Simulation summary

DFT-HSE06 run on Zn3Ni2Pd, (110)-oriented slab, with a thickness of about 8 Å (remark: doubtful) finished: DOS within ~0.2 eV of EF = 0.351 states/eV per atom
DFT-HSE06 run on (10-10)-oriented Ti3Zr3SiAs2 surface (P-62m, no. 189), 6.0 Å thick film finished: DOS within ~0.2 eV of EF = 0.708 states/eV per atom
DFT-PBEsol run on WAl (P4/nmm) finished: DOS within ~0.2 eV of EF = 0.465 states/eV per atom, mean Fermi speed = 4.341 10⁵ m/s
DFT-PBEsol run on Ti3Ru2Pt (P4/mmm) finished: DOS within ~0.2 eV of EF = 0.926 states/eV per atom, Hill-averaged shear modulus GH = 76.29 GPa, Young's modulus E in the Hill approximation = 205.5 GPa, elastic stiffness c11 = 315.8 GPa, elastic stiffness c12 = 173.7 GPa, elastic stiffness c13 = 181.5 GPa
DFT-PBEsol run on SrHfB2C2 (P-3m1), (11-20) surface, 8.9 Å film finished: DOS within ~0.2 eV of EF = 0.354 states/eV per atom
DFT-PBEsol run on Bi2AuAs, (11-20)-oriented slab, ≈10-Å-thick layer with the outermost Au substituted by Ni, indices in the ordered crystal's lattice basis (remark: doubtful) finished: DOS within ~0.2 eV of EF = 0.602 states/eV per atom
DFT-r2SCAN run on MnFeAl2 (Cmcm), (110) surface, 12.2 Å film (remark: doubtful) finished: DOS within ~0.2 eV of EF = 0.494 states/eV per atom, near-EF spin polarization = -27.43 %, maximum local spin moment = 3.361 Bohr magnetons
rVV10 run on MoTiSe4 (Cm, no. 8), two-dimensional (2D) nanosheet, 3 layers thick finished: DOS within ~0.2 eV of EF = 0.640 states/eV per atom